{"formula": "Sr3Ca2Bi2O2", "sg": "P-4m2, #115", "xc": "r2SCAN", "E_f [eV per atom]": -1.93}
{"formula": "Ba2CN2O", "sg": "R-3m, #166", "xc": "r2SCAN", "E_f [eV per atom]": -1.57}
{"formula": "PdNiGe", "sg": "P4/nmm, #129", "xc": "r2SCAN-L", "E_f [eV per atom]": -0.40}
{"formula": "ordered CsSnBr0.5Cl2.5", "sg": "Cm, #8", "xc": "PET-MAD-S 1.6 (machine-learned potential)", "E_f [eV per atom]": -1.61}
{"formula": "NiY2GeO6", "sg": "R-3, #148", "xc": "PBEsol", "E_f [eV per atom]": -2.47}
{"formula": "Zn6Se2Te3S", "sg": "C2, #5", "xc": "r2SCAN", "E_f [eV per atom]": -0.38}
{"formula": "Nb3Ru6In2Ga", "sg": "Immm, #71", "xc": "optPBE-vdW", "E_f [eV per atom]": -0.31}
{"formula": "Ga3BNSb3", "sg": "Amm2, #38", "xc": "r2SCAN", "E_f [eV per atom]": 0.07}
{"formula": "HfMo2N", "sg": "Cmmm, #65", "xc": "r2SCAN-L", "E_f [eV per atom]": -0.49}
{"formula": "LaAgPt2In2", "sg": "Cccm", "xc": "r2SCAN+SOC", "E_f [eV per atom]": -0.57}
{"formula": "ScInAl2N4", "sg": "P2/m", "xc": "MS2", "remark": "doubtful: it includes the strain energy of another functional's geometry", "E_f [eV per atom]": -1.05}
{"formula": "Nb2GaC (niobium gallium carbide)", "sg": "R-3m, #166", "xc": "WC", "E_f [eV per atom]": -0.54}
{"formula": "LiZrIrPb", "sg": "F-43m", "xc": "LDA", "E_f [eV per atom]": -0.59}
{"formula": "W3VSe4Te4", "sg": "Pmm2, #25", "xc": "rev-vdW-DF2", "remark": "doubtful: it includes the strain energy of another functional's geometry", "E_f [eV per atom]": -0.29}
{"formula": "ScRhPtAu", "sg": "Pmmm, #47", "xc": "r2SCAN+SOC", "E_f [eV per atom]": -0.85}
{"formula": "Cs2Li4LaAcAs4", "sg": "C2/m, #12", "xc": "r2SCAN", "E_f [eV per atom]": -1.08}